Relaxed structures from a DFT study of interstitial Ga near the interface of amorphous Al2O3 on amorphous InGaZn4O7

They can include metastable forms and reference structures, such as a clean host or a free molecule. Learned potentials proposed many of the starting structures, and made any amorphous part.

A periodic cell (Al52Ga12In11O155Zn44, charge +3), relaxed in r2SCAN:
274
Lattice="11 0 0 0 11 0 0 0 25.5228" pbc="T T T"
Al 3.629 1.326 0.031
Zn 3.536 4.327 0.062
O 8.584 7.715 0.139
O 5.51 3.932 0.178
Zn 0.567 1.302 0.283
Al 10.708 4.526 0.328
Zn 2.214 6.975 0.445
Zn 5.104 8.579 0.423
Ga 6.641 0.471 0.545
Zn 10.526 7.885 0.459
O 7.023 9.705 0.579
In 7.598 5.788 0.713
O 3.216 8.822 0.785
Zn 8.61 2.288 1.446
O 2.983 5.558 1.43
O 6.031 7.158 1.438
O 3.926 1.895 1.669
O 10.413 1.543 1.844
O 6.855 1.363 2.126
O 7.757 3.966 2.083
O 10.877 4.43 2.11
O 0.883 7.586 2.067
In 7.762 8.433 2.136
In 5.694 3.196 2.301
Zn 4.452 6.494 2.384
O 8.712 6.574 2.536
Zn 1.351 5.659 2.596
Zn 2.369 8.911 2.659
Zn 10.738 10.882 2.839
O 1.683 10.7 2.938
Ga 3.05 0.962 3.05
O 9.55 9.347 2.959
Zn 0.334 2.763 3.187
O 4.87 4.872 3.336
Zn 10.514 7.686 3.541
O 3.804 7.902 3.606
O 6.955 9.578 3.649
In 8.944 4.814 3.661
O 2.167 2.438 3.806
O 4.406 10.986 3.802
Zn 6.318 0.614 3.863
O 5.47 2.502 4.401
Zn 5.257 8.968 4.447
O 1.955 5.468 4.452
Ga 8.646 10.01 4.61
O 10.206 3.373 4.711
In 3.426 3.844 4.685
O 10.286 0.164 4.804
Zn 5.733 5.774 4.839
O 0.948 8.395 4.831
O 9.968 6.312 5.031
Zn 2.621 7.302 5.074
O 7.562 5.037 5.279
Zn 0.989 10.325 5.331
O 7.67 0.436 5.358
O 6.353 7.406 5.574
Zn 4.325 0.582 5.676
In 0.383 4.832 5.755
O 8.931 8.64 5.809
Zn 9.43 1.576 5.919
Ga 8.125 6.873 5.926
O 4.652 4.678 6.098
O 2.473 0.29 6.17
In 6.457 3.264 6.182
O 5.043 9.786 6.21
In 10.768 7.953 6.592
O 1.849 3.595 6.668
O 3.284 7.742 6.824
Zn 6.644 10.811 6.916
Zn 1.526 1.674 7.007
O 5.419 1.482 7.056
O 8.211 2.492 7.132
Zn 5.382 8.17 7.243
O 0.59 6.178 7.435
O 0.794 9.549 7.401
Zn 2.909 9.635 7.362
O 10.726 1.499 7.598
O 8.739 6.891 7.745
Zn 4.693 5.146 7.967
O 6.251 4.053 8.219
Zn 2.362 6.834 8.212
O 6.771 9.621 8.429
Zn 9.7 2.886 8.522
Ga 1.976 3.86 8.521
O 5.594 6.781 8.549
Zn 4.23 1.224 8.565
Zn 0.067 10.849 8.637
Zn 6.985 2.344 8.767
Zn 7.294 5.642 8.857
Zn 10.229 5.746 8.909
O 3.867 10.341 8.92
O 2.584 2.17 8.96
O 3.119 5.159 9.12
In 8.368 8.52 9.163
O 8.795 4.494 9.348
O 0.398 4.029 9.417
O 9.556 10.143 9.72
O 2.322 7.817 9.816
O 5.676 1.417 9.946
O 8.567 2.053 10.041
Zn 5.719 10.268 10.057
O 10.387 7.181 10.224
O 1.153 10.995 10.282
O 7.517 7.105 10.447
Zn 5.524 7.345 10.387
In 2.853 9.673 10.67
Ga 8.592 0.4 10.814
In 2.101 1.743 11.009
Ga 1.03 7.349 10.986
Ga 8.407 3.697 11.074
Zn 3.505 5.146 11.104
O 4.755 8.901 11.246
O 6.579 3.945 11.316
Zn 0.368 4.422 11.341
O 7.211 10.366 11.329
Ga 5.402 2.502 11.379
Zn 10.806 10.001 11.45
O 3.715 3.257 11.661
Zn 8.976 6.963 11.736
O 3.425 0.365 11.857
O 9.59 4.957 11.863
O 1.691 5.829 11.95
O 4.888 6.199 11.94
O 1.197 8.805 12.113
O 9.778 0.427 12.227
O 0.699 2.722 12.24
Zn 6.454 5.369 12.696
O 9.454 8.62 12.716
O 8.384 2.6 12.775
Zn 4.717 7.914 12.953
Zn 7.819 9.609 12.977
O 5.59 1.649 13.136
Ga 10.12 2.004 13.167
Al 4.07 0.602 13.445
O 7.97 6.276 13.588
Al 2.008 6.138 13.734
Zn 9.589 5.271 13.811
Zn 0.044 8.578 13.784
Zn 4.203 3.369 13.893
O 3.012 7.575 13.945
Ga 7.063 2.495 14.024
Zn 1.513 2.734 14.15
O 6.279 8.352 14.107
O 3.132 1.726 14.336
O 6.151 4.143 14.265
O 2.63 4.565 14.271
O 0.335 6.604 14.339
O 10.207 3.633 14.447
O 4.216 10.055 14.374
O 0.134 1.296 14.514
O 7.309 10.606 14.583
Al 7.518 7.35 14.93
Al 2.865 8.996 14.966
O 1.24 9.69 15.002
Al 5.833 9.812 15.208
Al 0.405 0.106 15.682
O 7.813 1.919 15.656
O 8.927 7.894 15.837
Al 8.2 0.218 15.918
O 4.562 3.286 16.013
Al 5.856 4.776 15.993
Al 10.527 3.628 16.145
O 4.318 5.699 16.1
Al 0.271 6.541 16.143
O 9.787 10.471 16.113
O 1.301 3.378 16.172
Al 2.905 4.527 16.15
O 6.807 6.381 16.223
O 1.917 6.049 16.425
O 5.431 0.226 16.487
O 10.023 5.347 16.562
O 3.14 8.498 16.653
O 6.371 8.973 16.698
Al 4.849 1.836 16.942
O 7.369 4.168 16.921
Al 9.675 8.924 16.994
O 0.218 8.053 17.103
O 0.91 0.89 17.178
Al 3.494 6.742 17.272
Al 7.792 2.501 17.382
O 9.719 2.735 17.449
Al 8.407 5.507 17.432
Al 1.96 2.44 17.513
O 7.764 0.221 17.713
O 3.373 1.367 17.781
Al 6.349 7.52 17.763
Al 1.76 8.557 17.815
O 2.892 4.017 17.964
Al 6.054 10.331 17.963
O 6.066 2.401 18.109
O 4.963 6.552 18.392
O 7.712 6.716 18.537
O 2.478 7.215 18.679
O 9.482 9.495 18.696
O 1.551 9.96 18.822
Al 0.905 0.621 18.935
O 5.879 8.866 19.017
O 9.115 4.785 19.058
Al 8.784 0.17 19.229
O 1.336 2.384 19.194
Al 9.757 3.182 19.225
O 8.228 2.215 19.318
O 5.306 0.226 19.442
Ga 3.698 1.07 19.563
Al 6.587 2.926 19.72
Al 2.547 3.939 19.711
O 10.428 0.678 19.945
O 6.536 4.672 20.021
O 1.079 5.094 19.95
Al 5.183 5.819 19.984
Al 8.106 5.8 20.12
Al 10.044 8.597 20.121
O 0.705 8.082 20.247
O 3.827 2.761 20.296
Al 1.905 6.679 20.254
O 3.561 5.389 20.545
O 9.129 7.22 20.514
Al 5.065 8.605 20.541
O 2.41 0.236 20.643
Al 1.796 9.48 20.592
O 7.787 10.745 20.602
O 10.385 3.127 20.909
O 3.258 8.456 20.957
Al 6.182 0.282 21.061
O 5.829 7.078 21.094
O 6.114 2.077 21.187
Al 0.476 4.402 21.437
Al 10.663 1.521 21.615
O 9.796 9.478 21.631
O 5.357 9.852 21.71
Al 4.541 2.575 21.912
O 2.071 3.791 21.983
O 8.399 5.51 21.99
O 1.869 6.542 22.083
Al 9.02 7.188 22.254
O 1.198 9.837 22.313
Al 8.473 10.467 22.273
Al 2.386 0.279 22.518
O 9.217 1.166 22.518
Al 3.282 5.279 22.502
O 4.053 1.032 22.605
O 1.069 1.538 22.754
O 4.746 4.082 22.802
Al 2.975 8.037 22.78
O 7.653 8.014 22.911
O 6.848 0.289 22.97
O 10.735 4.826 22.977
Al 6.003 7.213 23.045
O 4.234 6.803 23.053
O 10.472 7.478 23.204
Al 10.681 9.283 23.331
O 7.516 3.365 23.404
Al 8.909 4.562 23.37
Al 5.095 10.442 23.442
O 3.329 9.793 23.524
Al 7.884 1.653 23.58
Al 1.675 3.223 23.728
Al 0.842 6.319 23.673
O 9.007 9.921 23.907
Al 6.043 4.251 24.039
O 2.293 5.03 24.064
O 5.788 8.792 24.129
O 6.611 5.895 24.15
O 1.97 7.783 24.225
O 3.11 2.674 24.612
Al 7.73 8.867 24.568
O 0.341 9.493 25.032
Al 2.153 9.544 25.017
O 5.064 0.393 25.064
O 0.44 3.105 25.055
O 9.074 4.67 25.142
O 8.006 1.447 25.288
O 2.175 0.32 25.422
O 0.337 6.111 25.408

A periodic cell (Al52Ga12In11O155Zn44, net moment 1 μB), relaxed in r2SCAN:
274
Lattice="11 0 0 0 11 0 0 0 25.5228" pbc="T T T"
Al 3.614 1.355 0.065
Zn 3.53 4.397 0.103
O 5.475 3.91 0.205
O 8.555 7.768 0.168
Zn 0.561 1.35 0.274
Al 10.668 4.592 0.363
Zn 2.193 6.995 0.403
Zn 5.066 8.617 0.393
Zn 10.491 7.902 0.502
Ga 6.618 0.486 0.553
O 6.971 9.715 0.586
In 7.541 5.803 0.699
O 3.182 8.848 0.78
O 2.963 5.624 1.449
O 5.985 7.197 1.426
Zn 8.611 2.277 1.49
O 3.948 1.861 1.716
O 10.421 1.547 1.862
O 6.85 1.361 2.14
O 7.741 3.959 2.07
O 10.846 4.478 2.144
O 0.859 7.604 2.082
In 7.733 8.44 2.143
In 5.679 3.195 2.317
Zn 4.451 6.512 2.408
O 8.645 6.567 2.531
Zn 1.343 5.692 2.621
Zn 2.361 8.9 2.659
Zn 10.733 10.884 2.838
O 9.541 9.344 2.966
O 1.68 10.681 3.012
Ga 3.049 0.951 3.082
Zn 0.335 2.779 3.191
O 4.853 4.876 3.351
In 8.934 4.81 3.646
Zn 10.51 7.694 3.564
O 3.793 7.913 3.628
O 6.957 9.582 3.67
O 2.16 2.434 3.816
O 4.417 10.968 3.816
Zn 6.327 0.613 3.873
O 5.468 2.494 4.421
O 1.943 5.47 4.472
Zn 5.246 8.981 4.456
Ga 8.659 10.01 4.626
O 10.188 3.355 4.716
In 3.412 3.845 4.726
O 10.297 0.152 4.81
Zn 5.737 5.772 4.849
O 0.953 8.388 4.847
O 9.949 6.324 5.02
Zn 2.621 7.29 5.098
O 7.563 5.024 5.281
Zn 1.032 10.329 5.287
O 7.683 0.441 5.363
O 6.371 7.408 5.57
Zn 4.351 0.603 5.68
In 0.364 4.821 5.776
O 8.937 8.657 5.849
Zn 9.456 1.599 5.897
Ga 8.146 6.869 5.916
O 4.672 4.678 6.12
O 2.5 0.286 6.161
In 6.476 3.264 6.188
O 5.046 9.787 6.228
In 10.788 7.967 6.614
O 1.887 3.595 6.659
O 3.309 7.725 6.839
Zn 6.663 10.802 6.917
Zn 1.554 1.674 7
O 5.453 1.475 7.066
O 8.233 2.485 7.137
Zn 5.398 8.153 7.241
O 0.611 6.186 7.441
O 0.845 9.543 7.414
Zn 2.941 9.632 7.353
O 10.75 1.496 7.583
O 8.749 6.861 7.739
Zn 4.711 5.125 7.998
O 6.274 4.036 8.237
Zn 2.388 6.808 8.229
O 6.784 9.609 8.426
Zn 9.735 2.884 8.513
Ga 2.014 3.847 8.52
O 5.624 6.765 8.546
Zn 4.266 1.194 8.568
Zn 0.095 10.851 8.614
Zn 7.02 2.324 8.762
Zn 7.33 5.626 8.838
O 2.615 2.141 8.92
Zn 10.274 5.726 8.924
O 3.896 10.311 8.934
In 8.385 8.5 9.127
O 3.148 5.129 9.157
O 8.826 4.476 9.339
O 0.434 4.009 9.415
O 9.564 10.134 9.682
O 5.718 1.388 9.936
O 2.409 7.729 9.868
O 8.598 2.037 10.052
Zn 5.731 10.229 10.062
O 10.464 7.148 10.24
O 1.2 10.971 10.246
O 7.555 7.088 10.428
Zn 5.552 7.298 10.393
In 2.88 9.617 10.679
Ga 8.6 0.369 10.799
In 2.172 1.702 10.973
Ga 1.106 7.263 11.04
Ga 8.456 3.679 11.072
Zn 3.496 5.118 11.195
O 6.637 3.901 11.344
O 4.797 8.855 11.264
O 7.212 10.364 11.339
Ga 5.451 2.471 11.373
Zn 0.439 4.401 11.356
Zn 10.826 9.985 11.378
O 3.76 3.201 11.616
Zn 9.015 6.943 11.706
O 3.48 0.316 11.844
O 9.635 4.938 11.825
O 4.959 6.143 11.938
O 1.724 5.774 12.048
O 1.21 8.806 12.042
O 9.807 0.407 12.183
O 0.761 2.667 12.172
Zn 6.499 5.314 12.735
O 9.413 8.617 12.668
O 8.475 2.63 12.85
Zn 4.752 7.837 12.97
Zn 7.77 9.57 12.993
O 5.66 1.61 13.119
Ga 10.203 1.977 13.109
Al 4.144 0.533 13.429
O 8.015 6.209 13.61
Zn 0.04 8.566 13.67
Zn 9.688 5.278 13.76
Zn 4.303 3.291 13.919
O 3.027 7.529 13.872
Al 2.015 6.074 13.981
Ga 7.123 2.437 14.063
Zn 1.605 2.668 14.117
O 6.34 8.281 14.137
O 2.735 4.44 14.217
O 0.236 6.647 14.228
O 3.236 1.664 14.336
O 6.19 4.076 14.303
O 4.25 9.978 14.344
O 0.21 1.247 14.421
O 10.509 3.71 14.366
O 7.235 10.597 14.588
O 1.256 9.605 14.838
Al 2.881 8.913 14.931
Al 7.599 7.284 14.959
Al 5.817 9.728 15.243
Al 0.381 10.98 15.535
O 7.797 1.88 15.716
O 9.076 7.779 15.835
Al 8.153 0.178 15.931
O 9.727 10.399 15.949
Al 5.901 4.752 16.021
O 4.388 5.716 15.99
O 1.856 6.023 15.994
Al 0.197 6.68 16.049
O 4.602 3.26 16.127
Al 10.743 3.734 16.072
Al 2.994 4.444 16.101
O 1.496 3.261 16.213
O 6.909 6.335 16.272
O 5.362 0.147 16.538
O 10.108 5.377 16.593
O 3.207 8.411 16.589
O 6.426 8.91 16.719
Al 9.744 8.935 16.943
O 0.914 0.517 17.046
Al 4.836 1.772 17.029
O 7.388 4.109 16.971
O 0.339 8.17 17.067
O 9.847 2.791 17.214
Al 1.655 1.983 17.446
Al 3.503 6.514 17.363
Al 7.931 2.482 17.479
Al 8.485 5.396 17.47
O 7.774 0.11 17.712
Al 6.439 7.479 17.821
Al 1.928 8.639 17.811
O 3.301 1.511 17.892
O 3.1 4.733 17.897
Al 6.106 10.267 17.974
O 6.141 2.302 18.186
O 5 6.63 18.43
O 7.782 6.591 18.598
O 2.398 7.179 18.617
O 9.431 9.378 18.642
O 1.128 2.945 18.832
O 2.206 10.023 18.827
Al 10.306 3.089 18.987
O 8.824 1.919 19.141
O 9.177 4.541 19.076
O 6.048 8.851 19.103
Al 8.965 0.095 19.218
Al 3.303 0.345 19.23
O 5.054 0.106 19.315
Al 2.486 4.199 19.425
Al 5.604 3.11 19.646
O 6.371 4.685 19.977
Al 9.986 8.462 20.043
O 3.844 3.094 20.069
O 1.112 5.246 20.07
Al 8.187 5.623 20.142
Al 5.154 5.958 20.059
O 10.648 0.205 20.192
O 0.715 8.398 20.165
Al 2.018 6.942 20.331
Al 1.166 10.123 20.386
O 9.389 6.93 20.478
O 7.73 10.902 20.533
O 3.541 5.584 20.622
Al 5.043 8.65 20.564
O 2.402 0.423 20.779
Al 6.042 0.353 20.846
Ga 8.313 2.81 20.931
O 10.623 2.899 20.879
O 3.303 8.343 20.975
O 5.802 2.076 21.084
O 5.841 7.158 21.183
Al 0.58 4.302 21.436
O 9.42 9.17 21.578
Al 10.846 1.273 21.7
O 5.298 9.984 21.669
Al 4.151 2.666 21.843
O 8.286 5.586 22.047
O 2.211 3.727 22.061
O 1.821 6.631 22.133
Al 8.999 7.317 22.183
Al 8.349 10.467 22.209
O 0.811 10.204 22.335
O 9.242 1.127 22.494
Al 3.273 5.335 22.521
Al 2.347 0.326 22.595
O 3.949 1.15 22.75
O 4.702 4.092 22.803
Al 2.974 8.056 22.754
O 10.732 4.792 22.919
O 6.834 0.349 22.984
O 1.093 1.636 22.969
O 7.605 7.96 23.013
Al 5.963 7.211 23.092
O 4.201 6.819 23.157
O 10.425 7.519 23.243
Al 8.889 4.608 23.367
Al 10.589 9.323 23.42
Al 5.056 10.571 23.397
O 7.511 3.35 23.536
O 3.204 9.853 23.455
Al 7.921 1.626 23.639
Al 0.797 6.366 23.655
Al 1.648 3.267 23.816
O 8.937 9.962 23.872
Al 5.985 4.216 24.047
O 2.245 5.088 24.082
O 5.713 8.877 24.092
O 6.52 5.875 24.213
O 1.921 7.872 24.214
Al 7.681 8.893 24.575
O 3.042 2.75 24.768
Al 2.1 9.575 25.026
O 5.043 0.429 25.075
O 0.392 3.17 25.127
O 9.066 4.764 25.132
O 0.279 9.537 25.098
O 8.058 1.394 25.339
O 0.317 6.159 25.411
O 2.166 0.334 25.478

A periodic cell (Al52Ga12In11O155Zn44, net moment 1 μB), relaxed in r2SCAN:
274
Lattice="11 0 0 0 11 0 0 0 25.5228" pbc="T T T"
Zn 3.49 4.341 0.113
O 8.601 7.699 0.23
Al 10.723 4.535 0.403
Zn 5.087 8.643 0.445
Ga 6.604 0.465 0.509
Zn 0.976 1.475 0.52
Zn 2.187 7.032 0.5
O 7.029 9.698 0.557
In 7.592 5.748 0.736
Zn 10.504 7.769 0.667
O 3.183 8.886 0.77
O 2.949 1.873 1.133
Zn 8.641 2.214 1.417
O 3.023 5.608 1.428
O 6.016 7.204 1.433
O 10.496 1.586 1.842
O 6.856 1.365 2.073
O 7.905 3.929 2.086
O 0.923 7.551 2.147
O 10.894 4.492 2.179
In 7.742 8.434 2.162
In 5.79 3.404 2.427
Zn 4.493 6.535 2.432
O 8.661 6.566 2.569
Zn 2.398 8.97 2.648
Zn 1.418 5.632 2.664
Zn 10.658 10.892 2.741
Ga 2.965 1.097 2.839
O 1.637 10.735 2.933
O 9.56 9.323 2.976
Zn 0.317 2.797 3.246
O 4.384 0.226 3.577
O 4.818 5.056 3.576
Zn 10.564 7.714 3.619
O 3.826 8.004 3.602
In 8.957 4.833 3.709
O 6.977 9.632 3.661
Zn 6.363 0.685 3.824
O 2.191 2.516 3.788
O 5.613 2.563 4.432
O 1.954 5.532 4.529
Zn 5.326 8.959 4.461
Ga 8.684 10.047 4.637
O 10.309 0.203 4.76
O 10.202 3.385 4.779
In 3.415 3.904 4.783
O 1.01 8.488 4.856
Zn 5.722 5.872 5.043
O 9.979 6.38 5.04
Zn 1.121 10.459 5.037
Zn 2.667 7.35 5.078
O 7.585 5.099 5.35
O 7.706 0.48 5.357
Zn 4.328 0.695 5.511
O 6.427 7.516 5.643
In 0.37 4.881 5.823
Zn 9.461 1.626 5.898
Ga 8.203 6.923 5.947
O 8.992 8.717 5.886
O 2.494 0.331 6.087
O 5.007 9.89 6.129
In 6.499 3.307 6.236
O 4.688 4.653 6.225
In 10.872 8.104 6.632
O 1.893 3.618 6.662
O 3.374 7.777 6.817
Zn 6.617 10.88 6.88
O 5.402 1.521 7.003
Zn 1.549 1.694 6.963
O 8.244 2.489 7.184
Zn 5.413 8.263 7.272
Zn 2.961 9.704 7.279
O 0.633 6.277 7.45
O 10.759 1.521 7.587
O 0.951 9.533 7.598
O 8.732 6.883 7.774
Zn 4.738 5.152 8.069
Zn 2.421 6.886 8.199
O 6.304 4.067 8.315
O 6.744 9.64 8.383
Zn 4.269 1.246 8.524
Zn 9.773 2.926 8.52
Ga 2.013 3.871 8.518
O 5.623 6.82 8.563
Zn 0.111 10.9 8.632
Zn 7.071 2.354 8.786
Zn 7.341 5.68 8.843
O 2.623 2.178 8.944
Zn 10.282 5.789 8.887
O 3.897 10.359 8.898
O 3.13 5.175 9.143
In 8.348 8.526 9.121
O 8.853 4.518 9.338
O 0.441 4.054 9.429
O 9.534 10.17 9.667
O 5.744 1.433 9.904
O 2.449 7.746 9.873
Zn 5.683 10.267 10.036
O 8.64 2.08 10.138
O 10.432 7.194 10.231
O 1.153 0.04 10.312
Zn 5.553 7.355 10.404
O 7.547 7.114 10.461
In 2.848 9.678 10.627
Ga 8.535 0.363 10.758
In 2.171 1.768 10.989
Ga 8.485 3.767 11.048
Ga 1.084 7.318 10.975
Zn 3.511 5.207 11.1
O 4.754 8.899 11.245
Ga 5.471 2.51 11.34
O 7.161 10.358 11.323
O 6.685 3.914 11.41
Zn 0.416 4.43 11.374
Zn 10.775 9.979 11.35
O 3.802 3.302 11.617
O 3.558 0.399 11.73
Zn 9.019 6.948 11.739
O 9.633 5 11.868
O 1.72 5.829 12.001
O 4.93 6.193 11.954
O 1.183 8.832 12.014
O 9.659 0.321 12.233
O 0.677 2.661 12.162
Zn 6.466 5.372 12.737
O 9.343 8.61 12.7
Ga 10.181 1.855 13.032
Zn 4.695 7.921 12.951
Zn 7.718 9.612 13.016
O 5.719 1.627 13.075
O 8.604 2.854 13.069
Al 4.152 0.638 13.345
Zn 4.197 3.456 13.739
O 7.986 6.151 13.702
Zn 10.984 8.622 13.659
Zn 9.444 4.93 13.836
Al 2.036 6.181 13.79
O 3.044 7.635 13.951
O 3.172 1.82 14.108
Ga 7.094 2.475 14.064
O 6.277 8.284 14.126
Zn 1.49 2.775 14.181
O 6.111 4.101 14.295
O 2.768 4.645 14.316
O 4.199 10.1 14.252
O 0.51 6.904 14.41
O 0.03 1.417 14.539
O 10.945 4.121 14.503
O 7.118 10.595 14.644
O 1.134 9.82 14.703
Al 2.759 9.127 14.877
Al 7.533 7.315 14.966
Al 5.672 9.719 15.233
Al 0.269 0.088 15.572
O 7.917 1.855 15.698
O 8.881 8.008 15.844
Al 7.969 0.132 16.04
Al 5.85 4.74 16.025
O 4.608 3.266 16.133
O 9.626 10.543 16.107
Al 0.25 4.25 16.215
Al 3.043 4.36 16.192
O 4.303 5.728 16.204
Al 0.304 6.796 16.153
O 1.727 3.1 16.262
O 6.859 6.355 16.322
O 1.544 5.59 16.475
O 3.115 8.961 16.55
O 5.279 0.205 16.58
O 9.997 5.679 16.602
O 6.123 8.852 16.721
O 7.465 4.131 16.808
Al 9.77 8.985 16.92
O 0.882 0.425 17.129
Al 4.736 1.809 17.091
Al 8.537 2.79 17.056
O 10.256 3.111 17.136
O 0.406 8.316 17.074
Al 8.407 5.55 17.406
Al 1.624 1.903 17.546
Al 3.543 6.221 17.744
O 7.52 10.919 17.817
Al 6.369 7.464 17.855
Al 2.018 8.919 17.874
O 3.269 1.476 18.009
Al 5.808 10.146 17.99
O 3.209 4.508 18.128
O 5.962 2.438 18.269
O 5.064 6.5 18.582
O 2.48 7.337 18.589
O 9.527 9.291 18.647
O 8.95 1.761 18.659
O 7.765 6.65 18.664
O 9.022 4.469 18.9
O 1.125 2.848 18.982
Al 10.309 3.206 18.978
O 5.901 8.776 19.107
O 2.284 10.171 19.145
Ga 7.139 1.294 19.157
Al 9.225 10.941 19.218
O 5.103 0.162 19.496
Al 3.337 0.61 19.584
Al 2.477 4.054 19.669
Al 5.557 3.155 19.868
O 1.095 5.346 19.916
Al 10.013 8.262 20.009
O 6.439 4.653 20.079
Al 8.194 5.49 20.117
O 3.852 2.707 20.24
Al 5.228 5.887 20.207
O 10.684 0.25 20.268
Al 1.99 6.995 20.302
O 0.732 8.428 20.259
O 7.83 10.89 20.382
O 9.588 6.66 20.479
O 3.586 5.425 20.59
Al 5.076 8.526 20.623
Al 1.208 10.164 20.648
O 6.548 2.034 20.767
O 10.342 3.174 20.789
O 3.344 8.191 20.997
O 2.361 0.562 21.181
Al 5.947 0.399 21.268
Al 0.411 4.531 21.303
O 5.914 7.069 21.287
O 9.168 8.933 21.405
Al 10.52 1.567 21.518
O 2.035 3.746 21.749
O 5.497 9.735 21.728
O 8.357 5.406 22
Al 3.719 2.469 22.058
O 1.823 6.49 22.109
Al 8.418 10.387 22.118
Al 9.018 7.185 22.166
O 4.673 1.009 22.366
O 9.12 1.064 22.383
Al 3.272 5.235 22.443
O 4.654 3.962 22.524
O 0.78 10.069 22.527
Al 3.058 7.955 22.774
O 6.92 0.158 22.946
O 0.577 1.799 22.861
Al 1.853 0.519 23.013
O 10.82 4.668 22.99
O 4.218 6.655 23.151
Al 5.989 7.01 23.209
O 10.471 7.435 23.194
O 7.691 7.574 23.228
O 7.494 3.239 23.38
Al 8.853 4.481 23.385
Al 5.073 10.325 23.401
Al 7.901 1.532 23.547
O 3.353 9.648 23.452
O 2.84 2.145 23.608
Al 1.335 3.316 23.576
Al 10.634 9.183 23.618
Al 0.836 6.322 23.675
Al 5.86 3.922 23.834
O 8.973 9.797 23.786
O 2.34 4.838 24.008
O 5.797 8.688 24.141
O 1.977 7.734 24.202
O 6.356 5.542 24.328
Al 7.721 8.769 24.588
O 2.026 0.265 24.841
Al 2.153 9.475 24.93
O 5.006 0.288 25.03
Al 3.754 1.566 25.098
O 4.865 3.072 25.059
O 9.114 4.648 25.126
O 0.611 3.197 25.212
O 0.336 9.311 25.245
O 8.032 1.364 25.256
O 0.383 6.087 25.415
